DFT results

La3ScPd12 in P4/mmm, neutral Pd vacancy (site 5 of 5), 32-atom cell, from the pure elements
functional: r2SCAN
formation energy: 1.48 eV

InGaNAs in R3m
functional: HSE06
calculated band gap: 0.00 eV

Fe₂Co₃Ge in P3̄m1, (101̄0) slab, thickness t = 13.8 Å
functional: PBEsol
work function: 4.39 eV

InSb₃Te₆ in Pm
functional: r²SCAN+D3(BJ)
mean distance from In to its 6 nearest neighbours: 3.018 Å
mean distance from Sb to its 6 nearest neighbours: 3.076 Å

Mn₂B in I4/mcm
functional: PBEsol
lattice constant a: 5.012 Å
lattice constant c: 4.062 Å
density: 7.855 g/cm³
mean distance to the nearest neighbour: 2.106 Å
shortest distance between two atoms: 2.031 Å
expt.: a = 5.15, c = 4.21 Å (CuAl2 type (C16)), density 7.19 g/cm³ (CuAl2 type, X-ray density, X-ray diffraction)

Ba₂RhCu₂ in R3̄m, point defect Zn_Cu, on 1 of 14 sublattice sites
functional: PBEsol
density of states within about 0.4 eV of the Fermi level: 0.853 states/eV per atom

Ca₂Cu₄PtGe₃ in P4̄m2, neutral point defect V_Ge (4-fold site), 30-atom simulation cell, with respect to the elemental phases
functional: HSE06
remark: doubtful: it includes the strain energy of another functional's geometry
formation energy: 1.45 eV

CsCrVCl₆ in P312, (112̄0) slab, thickness t = 12.4 Å
functional: PBEsol
surface energy: 0.28 J/m2